Simulation summary

At the HSE level, hafnium platinum antimonide (Hf₃Pt₃Sb₄) (I4̄3d) shows a theoretical band gap of 1.16 eV.
At the r²SCAN level, chromium nickel silicide (CrNiSi) (Imma) shows a net magnetic moment of 0.00 μB/atom.
According to GGA-PBE, CuCoS4 (P21/c) has a volume of 15.0 Å³/atom.
According to r²SCAN, lutetium platinum phosphide (LuPtP) (P6̄2m) has a density of 12.97 g/cm³, a cohesive energy of 5.79 eV/atom and a states at Fermi level of 0.08 per eV per atom.
At the r²SCAN level, L12 CrNi₃ shows a largest atomic moment of 2.56 μB, a magnetisation of 0.59 T, a size of the spin polarisation at Fermi level of 89 % and a lead of parallel spins over the best other order of 23.3 meV per magnetic atom.
According to r²SCAN+U, Ba2La2NiTe2O12 (R-3) has a density of 6.76 g/cm³ and an energy above competing phases of -7 meV/atom.
At the GGA-PBE level, thulium iridium platinum boride (Tm₂Ir₃PtB₄) (C2) shows a volume of 14.6 Å³/atom.
According to r²SCAN, Cd3CrTe4 (I-42m) has a volume of 34.1 Å³/atom.
According to r²SCAN, LuY2H4 (R-3m) has a net magnetic moment of 0.00 μB/atom.
At the r²SCAN level, CsPd3Bi5 (P6/mmm) shows a formation energy of -0.30 eV/atom.
According to PBE against the same mixture, hafnium cobalt boride (HfCo₃B₂) (P6/mmm) (compare: mixture) has an energy in PBE above the mixture of its competing phases of -74 meV per atom.
According to r²SCAN, lithium silicide (Li₃Si) (P6₃/mmc) has a formation energy of -0.15 eV/atom.